DFT results

When a 2D sheet of HfZrSe2Te2 is calculated with GGA-PBEsol, the density of states within about 0.2 eV of the Fermi level is 0.166 states/eV per atom.

When rammelsbergite (NiAs2) [Pnnm] is calculated with r²SCAN, the density of states within about 0.2 eV of the Fermi level is 0.390 states/eV per atom.

When TiWSi4 [Amm2] (-2.4% (001) biaxial strain) is calculated with GGA-PBEsol, the density of states within about 0.2 eV of the Fermi level is 0.578 states/eV per atom and the mean in-plane stress, positive in tension is -6.513 GPa.

We ran GGA-PBEsol on Pb2TiTaO6 [P4/mmm] (under uniaxial strain of -1% in the [100] direction) and found that its density of states within about 0.2 eV of the Fermi level is 0.291 states/eV per atom, its spin polarisation near the Fermi level is 15.19 %, its energy relative to the unstrained cell is 1.349 meV/atom and its uniaxial stress, positive in tension is -3.121 GPa.